Q: What does r2SCANh give for iron(II) oxide (C2/c, #15)?
A: The calculated electronic band gap is 1.81 eV.

Q: What does r2SCANh give for MgZnS2 (P-4m2, #115)?
A: The calculated electronic band gap is 3.87 eV.